Calculated properties

Formula; Space group; Case; Theory; Remark; Result
bare Ir(111); -; "band of the skeletal bend at N bonded to two C and two Ir (mixed with the rock of CH3 bonded to N; the higher in wavenumber of 2 such; one mode per cell) at the reacting site after the step SiMe3* → SiMe2* + Me* (earlier: SiMe3(NMe2) dissociates at its bond to NMe2), 1.0 nm² cell"; DFT-PBEsol; "not checked against measurements; the product may have lower forms"; infrared intensity (per cell, field normal to the surface) 0.0 km/mol
abstraction In(CH3)3(g) + CF3(g) → In(CH2)(CH3)2(g) + CHF3(g); -; -; r2SCAN-D4//ωB97X-D3(BJ); -; reaction enthalpy at 298 K -18.9 kJ/mol
short-circuited TiN(111)/Pca2_1-Hf0.5Zr0.5O2(001)/TiN(111) heterostructure with each electrode terminated by its Ti plane; -; 8 cation planes thick, ordered alloy, rock-salt TiN strained to fit the film, abrupt single-domain model, polarization counted from cubic fluorite, with 1/2 O added for each outermost cation at its top interface; RPBE on r2SCAN+rVV10 geometries; "not checked against measurements; electrons in the film probably pin an interface's barrier; such voltages were far off in lab checks, mostly with the wrong sign"; built-in voltage (top electron barrier minus bottom, at zero displacement field) 0.02 V
cubic AlP; F-43m; fully relaxed (111)[1-10] shear deformation; RPBE; the same calculation in r2SCAN missed its lab check; ideal shear strength (first peak of the true stress) 7.73 GPa
orthorhombic NiSi; Pnma; Ir diffusion by exchange with a vacancy, solute Ir substituted for Si plus an Si vacancy as the starting pair, whose minimum-energy configuration has Ir on the Ni site, b < a < c; DFT-r2SCAN; -; "Bader charge of Ir (in the lowest state) -1.88 e; magnetic moment of Ir (in the lowest state) 0 μB; relaxation volume (in the lowest state) -1.5 Å³; shortest Ir-Si distance (in the lowest state) 2.32 Å; shortest Ir-Ni distance (in the lowest state) 2.61 Å"
amorphous InZnO_x (In/Zn = 1/5); -; O atom (neighbours Zn at 1.89 Å (which has 4 O), Zn at 1.96 Å (4 O), Zn at 2.00 Å (5 O), Zn at 2.18 Å (5 O)), defect-free quenched configuration #4, spectral broadening 1 eV, measured ZnO peak used as the energy calibration standard; r2SCAN with half a core hole; "not checked against measurements; a learned potential made the glass"; "peak cross-section of the O K-edge absorption (1st of 3 peaks) 1.01 Mb; peak cross-section of the O K-edge absorption (2nd of 3 peaks) 1.18 Mb; peak cross-section of the O K-edge absorption (3rd of 3 peaks) 0.53 Mb"
adsorbed AlH3 on θ-CuAl2(101) with mixed Al/Cu termination; -; -; rev-vdW-DF2; this method missed its lab check; "adsorption energy (negative if bound) -1.60 eV; formation energy (against Al(s) and H2(g)) -0.21 eV"
amorphous SiO2 with a surface OH density of 4.1 nm⁻²; -; "band of the Si-O stretch of OH bonded to Si (the 3rd highest in wavenumber of 3 such; one mode per cell) at the reacting site after the step (O)2Hf(NEtMe)2* + H2O → (O)2Hf(NEtMe)(OH)* + HNEtMe (earlier: Hf(NEtMe)4 binds at O-H and loses NEtMe as HNEtMe, then the grafted group loses NEtMe as HNEtMe to another O-H), A_cell = 1.5 nm²"; rev-vdW-DF2; "one small patch, and a learned potential made the glass; the product may have lower forms"; mean length of the stretching bonds 1.652 Å
hydroxylated m-HfO2(001) at a bridging OH coverage of 7.6 nm⁻²; -; O atom (bonded to Mo, and to Hf of the surface) of intact adsorbed MoO2Cl2, areal coverage of 0.95 per square nanometer; HSE06 ΔSCF on r2SCAN+rVV10 geometries; its lab check passed, but had no case like this; "core-level O 1s binding energy (from the vacuum level of the adsorbate-free surface, calibrated to one measured line) 536.18 eV; core-level O 1s binding-energy shift (relative to the substrate's own line) 0.87 eV"
surface reaction Cu(CH3NC(CH3)NCH2)_ads → Cu_ads + CH3NC(CH3)NCH2_ads on Cu(111); -; -; rev-vdW-DF2; -; "Cu-N distance in the transition state (breaking bond) 2.57 Å; magnitude of the transition state's imaginary frequency (rigid slab) 61 cm-1; net Bader charge on the adsorbate in the transition state -0.62 e; zero-point correction to the forward barrier 0.00 eV"
amorphous Ga-Zn oxide (Ga:Zn = 2:1); -; "O atom (bonded to 3 Ga; 2.67 Å from the defect) at an O vacancy with one H 3.0 Å away (charge -1; as H on metal; the missing O was bonded to 2 Ga and 2 Zn; the metals nearest to the vacant site are Ga at 1.1 Å, Ga at 1.7 Å, Zn at 2.5 Å, Ga at 3.2 Å and Zn at 3.4 Å)"; LAK on r2SCAN geometries; "such values missed their lab check; a learned potential made the glass; metals trap two of the electrons; includes a lasting rearrangement of the glass"; quadrupole coupling C_Q of ¹⁷O 5.86 MHz
GaN; -; H interstitial defect next to a Mn dopant on a Ga site, total spin moment of 4 μB in the +1 charge state and 5 μB in the 0 charge state; DFT-r2SCAN; such values missed their lab check; emission width at 0 K (electron capture at charge +1) 0.44 eV
Ge4Se3S; P-1; interstitial Li, an ordered alloy; r2SCAN+rVV10 with HSE06 band edges + a hydrogenic model with r2SCAN's band mass; a lower state may be missing; "transition level above valence band (+1/0) 1.44 eV; transition level below conduction band (+1/0) 0.01 eV"
free-standing (110) slab of zinc blende (F-43m) ZnO, 10 cation layers thick; -; 4.5 × 4.5 × 4.5 Å cell setting, 2×2 lateral supercell, uptake of 3 HF per 58 Å² of each surface; r2SCAN+rVV10; not checked against measurements; "mean bond length of OH bound to 2 cations (at the surface) 1.96 Å; mean Bader charge of OH bound to 2 cations (at the surface) -0.63 e; mean bond length of OH bound to 3 cations (at the surface) 2.02 Å; mean Bader charge of OH bound to 3 cations (at the surface) -0.62 e"
gas-phase abstraction Cu(Me-amd) + NH2 → Cu(CH3NC(CH3)NCH2) + NH3; -; Me-amd: N,N'-dimethylacetamidinate; CCSD(T)//ωB97X-D3(BJ); the same calculation in ωB97M-V missed its lab check on transition metals' reaction enthalpies; reaction enthalpy at 298 K -114.0 kJ/mol
Ge(111), with one H on each top Ge atom; -; etch step (*Ge)Si(OH)3 + H2O(g) → *GeH + Si(OH)4(g) (H2O breaking the last Si-Ge back bond), 1.25 nm² cell; transition-state theory on r2SCAN+rVV10; this method missed its lab check on barriers; "log10 of the rate of crossing the barrier in s⁻¹ (from the gas at 1 Torr, per free site, 25 °C) -9.9; log10 of the rate of crossing the barrier in s⁻¹ (from the gas at 1 Torr, per free site, 250 °C) -4.9; log10 of the rate of crossing the barrier in s⁻¹ (from the gas at 1 Torr, per free site, 600 °C) -2.1; log10 of the rate constant of crossing the barrier in s⁻¹ (from the adsorbed state, 25 °C) -7.1; log10 of the rate constant of crossing the barrier in s⁻¹ (from the adsorbed state, 250 °C) 1.1; log10 of the rate constant of crossing the barrier in s⁻¹ (from the adsorbed state, 600 °C) 5.5"
cubic ScAl; Pm-3m; Be impurity, chemical potentials bounded by the elemental phases or spontaneous vacancy formation, competing compounds not considered; optB86b-vdW on r2SCAN geometries; "the same calculation in r2SCAN missed its lab check; may not be converged with the cell's size; this route is in doubt"; "equilibrium activation energy of diffusion by Sc vacancies, from its most stable site (Sc-rich) 4.34 eV; equilibrium activation energy of diffusion by Sc vacancies, from its most stable site (Al-rich) 1.55 eV"
Si vacancy containing 2 H atoms close to the interface between Si4O5N2 and the underlying Si(001); -; in the silicon, 1.0 Å away from interface 1; DFT-r2SCAN; "one site in one model; includes a wider rearrangement of the stack; not checked against measurements"; "binding energy (positive if bound) relative to 2 separate atoms of interstitial H 5.5 Å into the Si (Fermi level at the VBM of Si) 3.46 eV; binding energy (positive if bound) relative to 2 separate atoms of interstitial H 5.5 Å into the Si (Fermi level at mid-gap of Si) 4.39 eV; binding energy (positive if bound) relative to 2 separate atoms of interstitial H 5.5 Å into the Si (Fermi level at the CBM of Si) 4.52 eV"
CH3 adsorbed on Al/Ni-terminated NiAl(110) precovered with 3.2 CH2CHCH2 per nm²; -; 0.94 nm² cell; rev-vdW-DF2; -; "net Bader charge on the adsorbate -0.59 e; work function change on adsorption -0.14 eV; highest harmonic wavenumber of the adsorbate 2927 cm-1"
free-standing SnO2(110) thin film (rutile, P42/mnm, 6 cation layers); -; 2×1 cell, bare, doped with 2 N for O and 1 O vacancy per 43 Å² cell, dopants in the middle layers; one-shot HSE06 on r2SCAN+rVV10 orbitals and geometries; not checked against measurements; solution energy (taking up NH3 and giving off H2O) 2.741 eV per N
clean Si(001)-2×1 at an in-plane strain of −3.0%; -; neutral Al atom on Si's site, lateral cell area of 2.22 nm²; HSE06-D3(BJ)//r2SCAN+rVV10; "r2SCAN+rVV10 missed its lab check; includes a rearrangement of the surface; its electronic state is in doubt; may include the trapping of the dopant's carrier"; "segregation energy from the ninth atomic layer to the second atomic layer (negative if favourable) -0.76 eV; segregation energy from the ninth atomic layer to the third atomic layer (under a dimer row) (negative if favourable) -0.80 eV; segregation energy from the ninth atomic layer to the fourth atomic layer (under a dimer row) (negative if favourable) -0.30 eV"
aqueous species Mg(C2H5O7P2)(H2O)4⁻; -; "octahedral, singlet, ligand bound by 2 phosphoryl O, protonated at alcohol O and phosphoryl O; ligand, in any protonation state: 1-hydroxyethane-1,1-diphosphonate"; ωB97M-V/SMD//B3LYP-D4 with no outer waters; -; "lowest Wiberg bond order from Mg to the ligand's phosphoryl O 0.10; highest Wiberg bond order from Mg to the ligand's phosphoryl O 0.11; Wiberg bond order from Mg to water 0.09"
h-BN; -; C dopant on a B site next to a C dopant on a B site, at the measured lattice, charge +1, spin 1/2, about C2v symmetry, nucleus: N with 2 C at 1.39 Å and 1 B at 1.52 Å, 1.39 Å from the atom with the most spin; PBEsol on HSE06 geometries; -; "isotropic ¹⁴N hyperfine coupling a -8.03 MHz; axial ¹⁴N hyperfine coupling b (A∥ = a + 2b) -1.28 MHz; quadrupole coupling eQVzz/h of ¹⁴N 2.31 MHz; net spin on the atom (in its Voronoi cell) -0.007 electrons"
gaseous TeCl3; -; name: tellurium trichloride; G0W0@ωB97X-D3(BJ)//ωB97X-D3(BJ); not checked against measurements; "binding energy of occupied level 1 (counted from the highest, with levels of like energy grouped) 9.4 eV; binding energy of occupied level 2 (counted from the highest, with levels of like energy grouped) 10.7 eV; binding energy of occupied level 3 (counted from the highest, with levels of like energy grouped) 11.0 eV; binding energy of occupied level 4 (counted from the highest, with levels of like energy grouped) 11.5 eV; binding energy of occupied level 5 (counted from the highest, with levels of like energy grouped) 11.8 eV; binding energy of occupied level 6 (counted from the highest, with levels of like energy grouped) 12.0 eV"